formula & space group & system & method & remark & surface energy γ [J/m2] \\
\hline
Ta2IrAl3 & P63/mmc & (10-10) surface, 13.3 Å film & HSEsol+SOC & doubtful: it includes the strain energy of another functional's geometry & 2.16 \\
La-Sc-Al compound LaSc$_{2}$Al$_{2}$ & P4/mbm & (100) surface plane, 17.0 Å thick layer & HSE06 & doubtful: it includes the strain energy of another functional's geometry & 1.39 \\
Sr2CaAg6 & P6/mmm & (10-10) surface, 14.1 Å film & PET-OMAD-S (machine-learned potential) & - & 0.78 \\
Sc-Au-Ag-Ga compound ScAuAgGa & F$\bar{4}$3m & (110) surface plane, 9.2 Å thick layer & HSE06 & doubtful: it includes the strain energy of another functional's geometry & 1.01 \\
Sr-Au-Zn compound SrAu$_{2}$Zn$_{2}$ & P4/nmm & (100) surface plane, 4.5 Å thick layer & r2SCAN & - & 0.79 \\
iron gold antimonide FeAuSb$_{4}$ & P2$_{1}$/c & (010) surface plane, 12.8 Å thick layer & MACE-MPA-0 (machine-learned potential) & - & 0.52 \\
Ta-Ru compound Ta$_{2}$Ru & P4/mmm & (110) surface plane, 4.5 Å thick layer & BEEF-vdW & - & 2.53 \\
Rh-Zn compound RhZn & Pm$\bar{3}$m & (110) surface plane, 18.9 Å thick layer & HSE06 & doubtful: it includes the strain energy of another functional's geometry & 1.79 \\
ordered Cd$_{0.5}$Zn$_{0.5}$Se & R3m & (11$\bar{2}$0) surface plane, 6.2 Å thick layer & PBEsol & - & 0.36 \\
TaMn & Pm-3m & (110) surface, 10.7 Å film & optPBE-vdW & doubtful: it includes the strain energy of another functional's geometry & 3.02 \\
barium strontium tungsten oxide Ba$_{2}$SrWO$_{6}$ & C2/m & (010) surface plane, 9.0 Å thick layer & PET-OMAD-S (machine-learned potential) & - & 0.96 \\
Mg4Rh3Cu & I4/mmm & (100) surface, 8.7 Å film & HISS & doubtful: it includes the strain energy of another functional's geometry & 1.53 \\